Simulation summary

* LiNO3 in R-3c: rev-vdW-DF2 volume 10 Å³ per atom
* LiIn(CO3)2 in R-3: r²SCAN volume 10 Å³ per atom
* Li5O2F in Imm2: r²SCAN volume 9 Å³ per atom
* Ca26PoS27 in I4/mmm: r²SCAN volume 23 Å³ per atom
* YCoGa in Pnma: r²SCAN volume 18 Å³ per atom
* ThRhC2 in Amm2: r²SCAN volume 15 Å³ per atom
* YPt2Sn2 in P-3m1: r²SCAN volume 23 Å³ per atom
* LiZnTa4O12 in Cmmm: r²SCAN volume 12 Å³ per atom